Calculated properties

Calculations on NdTaO4 [C2/c] (at 600 K) with r²SCAN yield a phonon frequency at which cumulative κ_lat reaches 50% of the total of 70 cm⁻¹ and a phonon frequency at which cumulative κ_lat reaches 90% of the total of 389 cm⁻¹.
Calculations on VMg2F6 [P42/mnm] (at T = 600 K) with r²SCAN+U yield a phonon frequency at which cumulative κ_lat reaches 50% of the total of 109 cm⁻¹ and a phonon frequency at which cumulative κ_lat reaches 90% of the total of 264 cm⁻¹.
Calculations on In2TeSe4 [I4/m] (at T = 600 K) with r²SCAN+rVV10 yield a phonon frequency at which cumulative κ_lat reaches 50% of the total of 32 cm⁻¹ and a phonon frequency at which cumulative κ_lat reaches 90% of the total of 77 cm⁻¹.
Calculations on SnBi4Te7 [P-3m1] (at T = 300 K) with r²SCAN+rVV10 yield a phonon frequency at which cumulative κ_lat reaches 50% of the total of 25 cm⁻¹ and a phonon frequency at which cumulative κ_lat reaches 90% of the total of 85 cm⁻¹.
Calculations on Ba4GeP4 [P-43n] (at T = 300 K) with r²SCAN+rVV10 yield a phonon frequency at which cumulative κ_lat reaches 50% of the total of 28 cm⁻¹ and a phonon frequency at which cumulative κ_lat reaches 90% of the total of 46 cm⁻¹.
Calculations on CrCuSrS3 [P21/m] (at T = 600 K) with r²SCAN yield a phonon frequency at which cumulative κ_lat reaches 50% of the total of 45 cm⁻¹ and a phonon frequency at which cumulative κ_lat reaches 90% of the total of 169 cm⁻¹.
With r²SCAN, we obtain for RuAlBa2O6 [R-3m] (at T = 600 K) a phonon frequency at which cumulative κ_lat reaches 50% of the total of 61 cm⁻¹ and a phonon frequency at which cumulative κ_lat reaches 90% of the total of 268 cm⁻¹.
With r²SCAN, we obtain for delafossite YCuO2 [R-3m] (at 300 K) a phonon frequency at which cumulative κ_lat reaches 50% of the total of 55 cm⁻¹ and a phonon frequency at which cumulative κ_lat reaches 90% of the total of 145 cm⁻¹.
Calculations on Al3InAs4 [P-43m] (at T = 300 K) with r²SCAN yield a phonon frequency at which cumulative κ_lat reaches 50% of the total of 56 cm⁻¹ and a phonon frequency at which cumulative κ_lat reaches 90% of the total of 120 cm⁻¹.
With r²SCAN+U, we obtain for Ni3Ba2F10 [C2/m] (at T = 300 K) a phonon frequency at which cumulative κ_lat reaches 50% of the total of 41 cm⁻¹ and a phonon frequency at which cumulative κ_lat reaches 90% of the total of 218 cm⁻¹.
Calculations on PbCaSr [Pnma] (at T = 600 K) with r²SCAN yield a phonon frequency at which cumulative κ_lat reaches 50% of the total of 33 cm⁻¹ and a phonon frequency at which cumulative κ_lat reaches 90% of the total of 64 cm⁻¹.
With r²SCAN, we obtain for Cr5GaSe8 [F-43m] (at T = 600 K) a phonon frequency at which cumulative κ_lat reaches 50% of the total of 46 cm⁻¹ and a phonon frequency at which cumulative κ_lat reaches 90% of the total of 105 cm⁻¹.
With r²SCAN+rVV10, we obtain for monoclinic NbTe2 [C2/m] (at 600 K) a phonon frequency at which cumulative κ_lat reaches 50% of the total of 42 cm⁻¹ and a phonon frequency at which cumulative κ_lat reaches 90% of the total of 91 cm⁻¹.
Calculations on La4O4SeS2 [Amm2] (at T = 300 K) with r²SCAN yield a phonon frequency at which cumulative κ_lat reaches 50% of the total of 55 cm⁻¹ and a phonon frequency at which cumulative κ_lat reaches 90% of the total of 141 cm⁻¹.
Calculations on VMnMgS4 [Imm2] (at T = 600 K) with r²SCAN yield a phonon frequency at which cumulative κ_lat reaches 50% of the total of 51 cm⁻¹ and a phonon frequency at which cumulative κ_lat reaches 90% of the total of 135 cm⁻¹.
With r²SCAN, we obtain for La3BS6 [Cmc21] (at T = 600 K) a phonon frequency at which cumulative κ_lat reaches 50% of the total of 37 cm⁻¹ and a phonon frequency at which cumulative κ_lat reaches 90% of the total of 110 cm⁻¹.
With r²SCAN, we obtain for dicalcium stannate [Imma] (at T = 300 K) a phonon frequency at which cumulative κ_lat reaches 50% of the total of 65 cm⁻¹ and a phonon frequency at which cumulative κ_lat reaches 90% of the total of 187 cm⁻¹.
Calculations on PtMgLa2O6 [P21/c] (at T = 300 K) with r²SCAN yield a phonon frequency at which cumulative κ_lat reaches 50% of the total of 50 cm⁻¹ and a phonon frequency at which cumulative κ_lat reaches 90% of the total of 132 cm⁻¹.
Calculations on SrGeO3 [P212121] (at 300 K) with r²SCAN yield a phonon frequency at which cumulative κ_lat reaches 50% of the total of 52 cm⁻¹ and a phonon frequency at which cumulative κ_lat reaches 90% of the total of 340 cm⁻¹.
With r²SCAN, we obtain for Al5AgS8 [F-43m] (at T = 300 K) a phonon frequency at which cumulative κ_lat reaches 50% of the total of 56 cm⁻¹ and a phonon frequency at which cumulative κ_lat reaches 90% of the total of 220 cm⁻¹.
With r²SCAN, we obtain for InNaSe2 [R-3m] (at T = 300 K) a phonon frequency at which cumulative κ_lat reaches 50% of the total of 66 cm⁻¹ and a phonon frequency at which cumulative κ_lat reaches 90% of the total of 143 cm⁻¹.
Calculations on Cu2NiO4 [C2/c] (at 300 K) with r²SCAN+U yield a phonon frequency at which cumulative κ_lat reaches 50% of the total of 69 cm⁻¹ and a phonon frequency at which cumulative κ_lat reaches 90% of the total of 176 cm⁻¹.
Calculations on ScLaTeO6 [P-31c] (at T = 600 K) with r²SCAN yield a phonon frequency at which cumulative κ_lat reaches 50% of the total of 63 cm⁻¹ and a phonon frequency at which cumulative κ_lat reaches 90% of the total of 299 cm⁻¹.
With r²SCAN+rVV10, we obtain for Sn2Se3S [Pm] (at 300 K) a phonon frequency at which cumulative κ_lat reaches 50% of the total of 48 cm⁻¹ and a phonon frequency at which cumulative κ_lat reaches 90% of the total of 102 cm⁻¹.